DFT results

At the r2SCAN level, a Ga atom (bonded to 4 O; 3.74 Å from the defect) at interstitial H (charge -1; as H on metal; nearest metals Ga at 1.5 Å, Zn at 2.3 Å, Ga at 3.1 Å, Ga at 3.2 Å and Ga at 3.2 Å) in amorphous oxide with a metal composition of In:Ga:Zn = 1:2:1 (remark: not checked against measurements; a learned potential made the glass; usually not the lowest form at this charge; without the cell's charged background, about 0.2 eV higher per unit of positive charge; with the core hole its sign may differ) shows an initial-state Ga 1s core-level shift (CLS) from the mean Ga binding energy in the defect-free film of -0.15 eV and an initial-state chemical shift of the Ga 1s XPS binding energy from the same atom's defect-free value of 0.07 eV.
According to r2SCAN, a Ga atom (bonded to 4 O; 3.02 Å from the defect) at interstitial H (charge +1; as a hydroxyl; nearest metals Ga at 2.3 Å, Zn at 2.4 Å, Zn at 2.8 Å, Ga at 3.0 Å and Ga at 3.3 Å) in a-GaZnO (Ga:Zn = 5:1) (remark: not checked against measurements; a learned potential made the glass; without the cell's charged background, about 0.2 eV higher per unit of positive charge; with the core hole its sign may differ) has an initial-state Ga 1s core-level shift (CLS) from the mean Ga binding energy in the defect-free film of 0.59 eV and an initial-state chemical shift of the Ga 1s XPS binding energy from the same atom's defect-free value of 0.19 eV.
According to r2SCAN, a Ga atom (with a share of the trapped electrons; neighbours O at 1.88, 1.88 and 1.94 Å; nearest metal In at 2.67 Å; 1.5 Å from the defect) at an O vacancy (charge 0; the missing O was bonded to 1 In and 2 Ga; nearest metals Ga at 1.5 Å, In at 1.6 Å, Ga at 2.6 Å, Ga at 3.3 Å and In at 3.4 Å) in amorphous In-Ga oxide (In:Ga = 1:1) (remark: not checked against measurements; a learned potential made the glass; with the core hole its sign may differ) has an initial-state Ga 1s core-level shift (CLS) from the mean Ga binding energy in the defect-free film of 0.27 eV and an initial-state chemical shift of the Ga 1s XPS binding energy from the same atom's defect-free value of 0.33 eV.
At the r2SCAN level, a Ga atom (bonded to 4 O; 3.54 Å from the defect) at interstitial H (charge -1; as a hydroxyl; nearest metals Zn at 2.4 Å, Ga at 2.4 Å, Ga at 2.4 Å, Zn at 2.5 Å and Ga at 2.6 Å) in a-GaZnO (Ga:Zn = 2:1) (remark: not checked against measurements; a learned potential made the glass; metals trap two of the electrons; includes a lasting rearrangement of the glass; without the cell's charged background, about 0.2 eV higher per unit of positive charge; with the core hole its sign may differ) shows an initial-state Ga 1s core-level shift (CLS) from the mean Ga binding energy in the defect-free film of 0.26 eV and an initial-state chemical shift of the Ga 1s XPS binding energy from the same atom's defect-free value of 0.18 eV.
At the r2SCAN level, a Ga atom (bonded to 4 O; 2.60 Å from the defect) at interstitial H (charge -1; as a hydroxyl; nearest metals Ga at 2.4 Å, Ga at 2.5 Å, Ga at 2.6 Å, Ga at 2.6 Å and In at 2.8 Å) in a-InGaO (In:Ga = 1:2) (remark: not checked against measurements; a learned potential made the glass; metals trap two of the electrons, and in HSE06 such forms are almost never as stable as charge +1; includes a lasting rearrangement of the glass; without the cell's charged background, about 0.2 eV higher per unit of positive charge; with the core hole its sign may differ) shows an initial-state Ga 1s core-level shift (CLS) from the mean Ga binding energy in the defect-free film of -0.04 eV and an initial-state chemical shift of the Ga 1s XPS binding energy from the same atom's defect-free value of 0.02 eV.
At the r2SCAN level, a Ga atom (neighbours O at 1.82, 1.88, 1.89 and 1.89 Å; nearest metal Ga at 3.02 Å; 2.87 Å from the defect) at interstitial H (charge +1; as a hydroxyl; nearest metals Ga at 2.4 Å, Ga at 2.5 Å, Zn at 2.6 Å, Zn at 2.7 Å and Ga at 2.9 Å) in amorphous In-Ga-Zn oxide (In:Ga:Zn = 1:3:6) (remark: not checked against measurements; a learned potential made the glass; without the cell's charged background, about 0.2 eV higher per unit of positive charge; with the core hole its sign may differ) shows an initial-state Ga 1s core-level shift (CLS) from the mean Ga binding energy in the defect-free film of 0.20 eV and an initial-state chemical shift of the Ga 1s XPS binding energy from the same atom's defect-free value of 0.54 eV.
According to r2SCAN, a Ga atom (bonded to 4 O; to 5 O without the defect; 1.95 Å from the defect) at an O vacancy (charge +2; the missing O was bonded to 1 In and 2 Ga; nearest metals Ga at 2.0 Å, In at 2.6 Å, Zn at 2.8 Å, Ga at 2.8 Å and Ga at 3.2 Å) in InGaZnO4 in a low-density amorphous state at 5.24 g/cm³ (remark: not checked against measurements; a learned potential made the glass; includes a lasting rearrangement of the glass; without the cell's charged background, about 0.2 eV higher per unit of positive charge; with the core hole its sign may differ) has an initial-state Ga 1s core-level shift (CLS) from the mean Ga binding energy in the defect-free film of -0.15 eV and an initial-state chemical shift of the Ga 1s XPS binding energy from the same atom's defect-free value of 0.11 eV.
At the r2SCAN level, a Ga atom (with a share of the trapped electrons; neighbours O at 1.88, 1.89 and 1.98 Å; nearest metal Ga at 2.54 Å; 4.27 Å from the defect) at an O vacancy holding one H (charge -1; as H on metal; the missing O was bonded to 2 In and 2 Ga; nearest metals Ga at 1.7 Å, Ga at 1.9 Å, In at 2.9 Å, In at 3.4 Å and In at 3.4 Å) in amorphous In-Ga-Zn oxide (In:Ga:Zn = 3:2:1) (remark: not checked against measurements; a learned potential made the glass; it may ionize in a larger cell; metals trap two of the electrons, and in HSE06 such forms are almost never as stable as charge +1; includes a lasting rearrangement of the glass; without the cell's charged background, about 0.2 eV higher per unit of positive charge; with the core hole its sign may differ) shows an initial-state Ga 1s core-level shift (CLS) from the mean Ga binding energy in the defect-free film of 0.01 eV and an initial-state chemical shift of the Ga 1s XPS binding energy from the same atom's defect-free value of 0.45 eV.
According to r2SCAN, a Ga atom (bonded to 4 O; 3.15 Å from the defect) at an O vacancy holding one H (charge -1; as H on metal; the missing O was bonded to 3 Ga; nearest metals Ga at 1.7 Å, Ga at 1.9 Å, Ga at 2.1 Å, Ga at 3.1 Å and Ga at 3.3 Å) in Ga2O3 in the amorphous phase (remark: not checked against measurements; a learned potential made the glass; metals trap two of the electrons; includes a lasting rearrangement of the glass; without the cell's charged background, about 0.2 eV higher per unit of positive charge; with the core hole its sign may differ) has an initial-state Ga 1s core-level shift (CLS) from the mean Ga binding energy in the defect-free film of 0.04 eV and an initial-state chemical shift of the Ga 1s XPS binding energy from the same atom's defect-free value of -0.16 eV.
At the r2SCAN level, a Ga atom (bonded to 4 O; 3.42 Å from the defect) at interstitial H (charge +1; as a hydroxyl; nearest metals Ga at 2.4 Å, Zn at 2.4 Å, Ga at 2.7 Å, Ga at 2.7 Å and Zn at 2.9 Å) in amorphous Ga-Zn oxide (Ga:Zn = 1:1) (remark: not checked against measurements; a learned potential made the glass; includes a lasting rearrangement of the glass; without the cell's charged background, about 0.2 eV higher per unit of positive charge; with the core hole its sign may differ) shows an initial-state Ga 1s core-level shift (CLS) from the mean Ga binding energy in the defect-free film of 0.00 eV and an initial-state chemical shift of the Ga 1s XPS binding energy from the same atom's defect-free value of 0.04 eV.
At the r2SCAN level, a Ga atom (bonded to 5 O; 3.42 Å from the defect) at an O vacancy holding one H (charge -1; as H on metal; the missing O was bonded to 3 Ga; nearest metals Ga at 1.7 Å, Ga at 1.8 Å, Ga at 2.2 Å, In at 3.2 Å and Ga at 3.4 Å) in a-InGaO (In:Ga = 1:5) (remark: not checked against measurements; a learned potential made the glass; metals trap two of the electrons, and in HSE06 such forms are almost never as stable as charge +1; without the cell's charged background, about 0.2 eV higher per unit of positive charge; with the core hole its sign may differ) shows an initial-state Ga 1s core-level shift (CLS) from the mean Ga binding energy in the defect-free film of 0.24 eV and an initial-state chemical shift of the Ga 1s XPS binding energy from the same atom's defect-free value of 0.12 eV.
According to r2SCAN, a Ga atom (bonded to 4 O; 2.62 Å from the defect) at interstitial H (charge +1; as a hydroxyl; nearest metals Zn at 2.4 Å, Zn at 2.4 Å, Zn at 2.4 Å, Ga at 2.6 Å and Zn at 2.8 Å) in a-GaZnO (Ga:Zn = 1:2) (remark: not checked against measurements; a learned potential made the glass; includes a lasting rearrangement of the glass; without the cell's charged background, about 0.2 eV higher per unit of positive charge; with the core hole its sign may differ) has an initial-state Ga 1s core-level shift (CLS) from the mean Ga binding energy in the defect-free film of -0.56 eV and an initial-state chemical shift of the Ga 1s XPS binding energy from the same atom's defect-free value of -0.08 eV.